DFT results

At the DFT (r2SCAN) level, MgGa2HfO6 [R3] (+3% [0001] uniaxial strain) shows a mean atomic volume of 10.7 Å³/atom.
According to DFT (PBEsol), Au2In3Sb2 [Fmm2] has a mean atomic volume of 22.8 Å³/atom.